Calculated properties

MgSnO3 in R3c | QSGW | minimum direct band gap (QSGW) 6.27 eV
Ho4Te3S4 in C2/m, monoclinic | r2SCAN+rVV10 | formation energy from the elements -2.0 eV atom⁻¹